formula, symmetry, functional, onset of strong absorption (10 per μm) [eV], reflectance at 589 nm [%], refractive index at 589 nm, extinction coefficient at 589 nm, refractive index at 193 nm, extinction coefficient at 193 nm
ordered Mg₀.₅Cd₀.₅HfTiO₅, Cm, r2SCAN, 3.890, 13.57, 2.167, 0.000, 2.481, 0.927
SrPb3Ba2B2N6, I4mm, HSE06, 2.201, 29.73, 3.351, 0.377, 1.477, 1.371
B₂CS, I4̄2d, PBEsol+D3(BJ), 3.931, 25.07, 3.006, 0.002, 4.003, 2.229
Sb₄SiSe₈, F4̄3m, HSE06, 2.028, 36.60, 3.984, 0.546, 1.480, 2.315
strontium gallium tantalum oxide SrGaTaO₅, C2/c, MS1, 4.756, 11.98, 2.059, 0.000, 1.784, 1.131
Mg2Ag4SnGeSe8, C2, PBEsol, 1.447, 23.22, 2.466, 0.913, 1.891, 1.938
Ag2CdSnS3Se, Cm, r2SCAN, 2.011, 23.18, 2.749, 0.509, 2.352, 1.570
ordered Li₂ZnSi₀.₅Ge₀.₅S₄, C2, HSE06, 4.473, 15.20, 2.278, 0.000, 3.048, 1.322
Cu₄Zn₂TiGeS₈, Pm, r2SCAN, 1.640, 31.51, 3.211, 1.010, 2.233, 1.395
ordered BiTa₀.₅Nb₀.₅O₄, P2, PBEsol, 3.070, 23.52, 2.883, 0.000, 2.122, 1.781
MgAlGaGeN₄, Ima2, LC-ωPBE, 9.279, 8.275, 1.808, 0.000, 1.949, 0.000
ordered PbSe₀.₃₇₅S₀.₆₂₅, P2/m, LAK, 2.130, 39.56, 4.343, 0.442, 0.762, 1.532